crystal; space group; system; theory; remark; result
IrTa; Pmma; -; MS1; -; electronic density of states near the Fermi level (within about 0.4 eV) 0.750 states/eV per atom
Bi₃Pd₁₂Zr; P4/mmm; neutral palladium monovacancy (V(Pd)) (site 1 of 5), 32-atom cell; HSE06; -; electronic density of states near the Fermi level (within about 0.4 eV) 0.432 states/eV per atom
Mg₃Ba; Fm-3m; -; LDA; doubtful; ⟨v_F⟩ 3.089 10⁵ m/s
Zr₃S₂Se₄; P3m1; -; BEEF-vdW; -; formation energy per atom -1.44 eV per atom
(110) antifluorite lithium oxide surface; -; 14.6 Å film; HSE06; -; ionization potential (IP) 5.87 eV
(11-20) NiB₄ surface; R-3m; 8.7 Å film; HSE06; -; theoretical band gap E_g 0.00 eV
(100) NiCuO₂ surface; C2/m; 12.1 Å film; r2SCAN+SOC; doubtful; work function φ 4.57 eV
(100) tetragonal ReCaBa₂O₆ surface; -; 8.8 Å film; optB88-vdW; -; work function φ 3.23 eV
ordered W₁.₅Mo₀.₅CuAl₅; P4/mmm; neutral tungsten monovacancy (V(W)) (next to 8 Al and 4 Cu), 32-atom cell; N12; -; electronic density of states near the Fermi level (within about 0.4 eV) 0.266 states/eV per atom
(10-10) Ga₂Mn₂Si surface; P-3m1; 10.4 Å film; vdW-DF-cx; -; work function φ 4.17 eV
A15 V3Sn; Pm-3n; Pt substituting for Sn, 1 in 8; r2SCAN+SOC; -; electronic density of states near the Fermi level (within about 0.4 eV) 1.167 states/eV per atom
β-LiSn; I41/amd; (001) surface, 17.1 Å film; HSE06; -; work function φ 4.05 eV
Mg3Pt12Ag; P4/mmm; neutral Pt vacancy (site 3 of 5), 32-atom cell; r2SCAN; -; "avg. 1NN radial relaxation around the defect (+ outward, − inward) -0.021 Å; maximum displacement of a host atom from its unrelaxed position 0.036 Å"
BaPtZnIn; R3m; (11-20) surface, 4.5 Å film; vdW-DF3-opt2; doubtful: it includes the strain energy of another functional's geometry; surface energy γ 0.74 J/m^2
YZn2Ga2; I4/mmm; (100) surface, 8.1 Å film; vdW-DF3-opt2; -; electronic density of states near the Fermi level (within about 0.2 eV) 0.430 states/eV per atom
ordered In₀.₂₅Al₀.₇₅As₀.₂₅Sb₀.₇₅; Cm; -; PBEsol; -; "m_h* (harmonic average over directions) 0.133 m_0; G_H 28.23 GPa; Young's modulus (Voigt–Reuss–Hill average) 72.10 GPa; polycrystalline Poisson's ratio ν (Hill average) 0.277; empirically predicted hardness H_V 4.263 GPa"